Within r2SCAN+rVV10, the Hf-Sc-Ru-Ir compound Hf$_3$Sc$_3$Ru$_4$Ir$_2$ [P4/mmm] is found to have a formation energy per atom of -0.92 eV/atom.
Within PBEsol, RhNiP (rhodium nickel phosphide) [P4/nmm] is found to have a formation energy per atom of -0.74 eV/atom.
Ta2Ge [I4/mcm] was studied in r2SCAN+SOC (remark: doubtful: it includes the strain energy of another functional's geometry), where its formation energy per atom equals -0.35 eV/atom.
BaLa$_2$MnS$_5$ (barium lanthanum manganese sulfide) [I4/mcm] (ferromagnetic) was studied in SOGGA (remark: doubtful: it includes the strain energy of another functional's geometry), where its formation energy per atom equals -1.84 eV/atom.